## gaseous Ru(EtCp)Et, name: ethyl(ethylcyclopentadienyl)ruthenium
binary-encounter-Bethe (BEB) theory on Hartree-Fock orbitals with an ωB97M-V threshold results
remark: not checked against measurements; Hartree-Fock's electronic state may differ from DFT's
total electron-impact ionization cross section at 50 eV: 26.4 Å²
total electron-impact ionization cross section at 70 eV: 27.8 Å²
total electron-impact ionization cross section at 100 eV: 27.1 Å²
total electron-impact ionization cross section at 200 eV: 21.5 Å²
total electron-impact ionization cross section at 500 eV: 12.7 Å²
total electron-impact ionization cross section at 1000 eV: 7.68 Å²

## gaseous Ru(C4H6), name: (butadiene)ruthenium
binary-encounter-Bethe (BEB) theory on Hartree-Fock orbitals with an ωB97M-V threshold results
remark: not checked against measurements; Hartree-Fock's electronic state may differ from DFT's
total electron-impact ionization cross section at 50 eV: 16.9 Å²
total electron-impact ionization cross section at 70 eV: 17.5 Å²
total electron-impact ionization cross section at 100 eV: 16.9 Å²
total electron-impact ionization cross section at 200 eV: 13.4 Å²
total electron-impact ionization cross section at 500 eV: 7.84 Å²
total electron-impact ionization cross section at 1000 eV: 4.75 Å²